Within ωB97M-V//ωB97X-D3(BJ), the gas-phase dissociation AlHMeCl⁻ → AlMeCl⁻ + H (remark: not checked against measurements) is found to have a dissociation energy at 0 K of 2.36 eV.

Within optB88-vdW//rev-vdW-DF2, the reaction BF3* → BF2* + F* on Ir(211) (remark: not checked against measurements) is found to have a reaction energy (each species adsorbed separately) of 0.13 eV.